Calculations on gamma-nickel orthosilicate (temperature: 300) with Boltzmann equation in the hybrid HSE06 (remark: without scattering by spins) yield a mean lattice thermal conductivity at 300 K by the Boltzmann equation in HSE06 of 25.83 W/(m K), a lattice thermal conductivity in its worst direction at 300 K by the Boltzmann equation in HSE06 of 25.83 W/(m K) and a ratio of the best direction's lattice thermal conductivity to the worst's at 300 K by the Boltzmann equation in HSE06 of 1.00.
Calculations on Sr$_{3}$Cr$_{2}$O$_{5}$ in Immm (temperature: 300) with Boltzmann equation in the hybrid HSE06 (remark: without scattering by spins) yield a mean lattice thermal conductivity at 300 K by the Boltzmann equation in HSE06 of 7.06 W/(m K), a lattice thermal conductivity in HSE06 at 300 K in the worst direction of 5.99 W/(m K) and a ratio of the lattice thermal conductivity in HSE06 at 300 K in the best direction to that in the worst of 1.5.
Calculations on Mg$_{2}$W$_{3}$O$_{8}$ in P6$_{3}$mc (temperature: 300) with Boltzmann equation in the hybrid HSE06 yield a mean lattice thermal conductivity at 300 K by the Boltzmann equation in HSE06 of 19.41 W/(m K), a lattice thermal conductivity in its worst direction at 300 K by the Boltzmann equation in HSE06 of 10.40 W/(m K), a ratio of the best direction's lattice thermal conductivity to the worst's at 300 K by the Boltzmann equation in HSE06 of 2.30, a mean width of the phonons, as a share of their frequency, at 300 K by the Boltzmann equation in HSE06 of 0.70 % and a share of the lattice thermal conductivity that is tunnelling between modes at 300 K by the Boltzmann equation in HSE06 of 1.00 %.
Calculations on Na$_{2}$InHf$_{2}$O$_{2}$N$_{3}$ in R$\bar{3}$m (temperature: 300) with Boltzmann equation in the hybrid HSE06 yield a mean lattice thermal conductivity at 300 K by the Boltzmann equation in HSE06 of 11.84 W/(m K), a lattice thermal conductivity in HSE06 at 300 K in the worst direction of 2.75 W/(m K), a ratio of the lattice thermal conductivity in HSE06 at 300 K in the best direction to that in the worst of 6, a mean width of the phonons, as a share of their frequency, in HSE06 at 300 K of 1.8 % and a share of the lattice thermal conductivity that is tunnelling between modes at 300 K by the Boltzmann equation in HSE06 of 2.22 %.